DFT results

Calculations on oxygen at the carbon position (site 2 of 3) in Ta4WC5 in R-3m, #166 (on 1 of 20 sublattice sites) with PBE yield a density of electronic states g(E) within roughly 0.4 eV on either side of the Fermi level of 0.351 states/eV per atom.
With r2SCAN, we obtain for vanadium at the niobium position in ordered Ta0.5Nb0.5C in R-3m, #166 (on 1 of 7 sublattice sites) a density of electronic states g(E) within roughly 0.4 eV on either side of the Fermi level of 0.324 states/eV per atom.
With PBE, we obtain for MgYLu in C2, #5 a density of electronic states g(E) within roughly 0.4 eV on either side of the Fermi level of 1.317 states/eV per atom and a formation energy referenced to the R32 phases of MgY2 and MgLu2 of 6.913 meV atom⁻¹.
With PBEsol, we obtain for a neutral Sn interstitial in SnSi3 in Pmma (32-atom cell) a density of electronic states g(E) within roughly 0.4 eV on either side of the Fermi level of 0.216 states/eV per atom.
With r2SCAN, we obtain for silicon at the germanium position in Sc4Co7Ge6 in Im-3m, #229 (dopant: Si, 8.33%) a density of electronic states g(E) within roughly 0.4 eV on either side of the Fermi level of 0.545 states/eV per atom.
Calculations on a neutral vacancy on the titanium sublattice (site 1 of 2) in Ti2W3CN4 in P3m1, #156 (40-atom supercell) with PBEsol yield a density of electronic states g(E) within roughly 0.4 eV on either side of the Fermi level of 0.300 states/eV per atom.
With PBEsol, we obtain for bismuth at the silicon position (site 3 of 5) in PbSi5Ge6 in P3m1, #156 (dopant: Bi, 20%) a density of electronic states g(E) within roughly 0.4 eV on either side of the Fermi level of 0.231 states/eV per atom.
Calculations on a neutral vacancy on the tantalum sublattice in Zr2TaCo2Si3 in Cmc2_1, #36 (48-atom supercell) with r2SCAN+rVV10 yield a density of electronic states g(E) within roughly 0.4 eV on either side of the Fermi level of 0.626 states/eV per atom.
Calculations on nickel at the cobalt position (site 1 of 3) in Co5Pd2 in R-3m, #166 (dopant: Ni, 5%) with PBE yield a density of electronic states g(E) within roughly 0.4 eV on either side of the Fermi level of 1.082 states/eV per atom, a spin polarization around the Fermi energy of -68.51 %, a total spin moment m_s of the cell of 36.19 μB and a maximum site-projected spin moment of 1.858 μB.
With optB88-vdW, we obtain for Nb3BC in Pmc2_1, #26 a density of electronic states g(E) within roughly 0.4 eV on either side of the Fermi level of 0.358 states/eV per atom.
Calculations on zinc at the platinum position in Ru3Pt in Pmm2, #25 (dopant: Zn, 12.5%) with PBEsol yield a density of electronic states g(E) within roughly 0.4 eV on either side of the Fermi level of 1.031 states/eV per atom.
With r2SCAN+D3(BJ), we obtain for Heusler LiAg2In in Fm-3m, #225 a density of electronic states g(E) within roughly 0.4 eV on either side of the Fermi level of 0.276 states/eV per atom.